DFT results

At the PBEsol level, ordered Cd0.5Hg0.5S [No. 122] (biaxially strained by +1.5% in the (100) plane) shows an E_strain of 1.554 meV/atom and an average in-plane stress (σxx + σyy)/2 (tensile > 0) of 0.660 GPa.
According to WC, TiSiO4 [No. 216] (biaxially strained by +1.5% in the (001) plane) has an E_strain of 2.331 meV/atom and an average in-plane stress (σxx + σyy)/2 (tensile > 0) of 1.269 GPa.